- LiAuO2 (space group C2/m, #12): r²SCAN+rVV10 (remark: without LO-TO splitting) highest Γ-point phonon frequency 578 1/cm
- LaRu2Al2B (space group P4/mmm, #123): r²SCAN total magnetic moment per atom 0.00 μB/atom
- RbVMoO6 (space group P1, #1): HSE total magnetic moment per atom 0.00 μB/atom
- BaCl2 (space group P-62m): r²SCAN electronic contribution to the dielectric constant 3.08, wavenumber of the lowest optical phonon at the Γ point 42 1/cm, maximum zone-center phonon frequency with LO-TO splitting 224 1/cm, mean wavenumber of the polar vibrational modes 79 1/cm
- CaMg2Au (space group Pnma): r²SCAN V/N 23.6 Å^3/atom
- Lu2OsCl2 (space group R-3m, #166), no spin: vdW-DF3-opt2 mass density 9.26 g cm⁻³, DOS at E_F 0.535 per eV per atom
- CuGaAl (space group P4mm): r²SCAN logarithmic average phonon frequency ω_log in r2SCAN 16.4 meV, λ⟨ω²⟩ (r2SCAN) 139 meV²
- BrCl (space group Aem2, #39): r²SCAN+rVV10 calculated E_g^dir 2.06 eV
- CdPbBi2 (space group P4/mmm): r²SCAN+rVV10 V/N 28.9 Å^3/atom
- B2 RuAl (space group Pm-3m): linear response in PBEsol total EPC strength 0.36
- Ca2B6O11 (space group P21/c, #14): r²SCAN electronic contribution to the dielectric constant 2.75, wavenumber of the lowest optical phonon at the Γ point 86 1/cm, maximum zone-center phonon frequency with LO-TO splitting 1474 1/cm
- RbSnF3 (space group Pmmn, #59): HSE calculated E_gap 4.54 eV
- GaGeS (space group R-3m, #166): a calculation of effective masses (r²SCAN on HSE06+D3's structure, without spin-orbit coupling) smallest principal effective mass of holes 0.26 mₑ, vertical energy spacing from the valence band edge to the next band below 0.00 eV, smallest vertical gap to the next band up among states near the conduction band edge 0.90 eV, minimum energy spacing between the highest and second-highest valence bands near the band edge 0.00 eV
- InTiNbN4 (space group Ima2): r²SCAN calculated E_gap 1.27 eV
- RbSrSb (space group Pnma, #62): a calculation of effective masses (r²SCAN on HSE06+D3's structure, without spin-orbit coupling) smallest principal effective mass of holes 2.91 mₑ, hole effective mass in the heaviest direction 5.50 mₑ, vertical energy spacing from the valence band edge to the next band below 0.02 eV, smallest vertical gap to the next band up among states near the conduction band edge 0.05 eV, minimum energy spacing between the highest and second-highest valence bands near the band edge 0.00 eV
- NdLuO2Br2 (space group P4mm, #99), temperature: 300: Boltzmann equation in r²SCAN+rVV10 r2SCAN BTE lattice thermal conductivity at 300 K, averaged over x, y and z 3.41 W m⁻¹ K⁻¹, minimum over directions of the lattice thermal conductivity κ_l at 300 K from r2SCAN Boltzmann transport 0.55 W m⁻¹ K⁻¹, maximum-to-minimum directional phonon thermal conductivity ratio at 300 K from vdW-corrected r²SCAN 8.9, average frequency-normalised phonon broadening at 300 K from r2SCAN including dispersion interactions 2.2 %, relative coherence contribution to the lattice thermal conductivity at 300 K (BTE, r2SCAN) 4 %